## tetragonal MnNbO4 [I41md], transition: Curie
r²SCAN+rVV10 fit to orders, mean field results
mean-field TC from exchange constants fitted to the energies of magnetic configurations: 160 K